Computed values

r²SCAN+U run on Ni5VO4(BO3)2 (Pmc21) (remark: the magnetic order is undecided) finished: maximum local magnetic moment = 1.67 Bohr magnetons, saturation magnetization = 0.00 T, magnitude of the spin polarization at the Fermi level = 0.00 %, FM stabilisation energy against the most favourable competing order = -5 meV per magnetic atom